Calculated properties

ThPb2Te4 (space group I-42d), spin-unpolarized by r²SCAN+rVV10 → volume 32.4 Å^3/atom
Ca2Ru3CuGe4 (space group P-4m2) by isotropic Eliashberg theory in PBEsol → Tc (isotropic Migdal–Eliashberg) 0.2 K
AgCsCl2 (space group Pna21) by HSE06 → computed energy band gap 3.64 eV; vs experimental value: AgCsCl2 (Cmcm): optical gap 4.38 eV (powder, indirect, microcrystals grown with NaCl additive (Na/Ag = 0.5), Tauc plot)
Ir2TcLi (space group P-6m2) by r²SCAN → crystal density 14.54 g/cc, atomization energy per atom 5.71 eV/atom, D(EF) 0.56 per eV per atom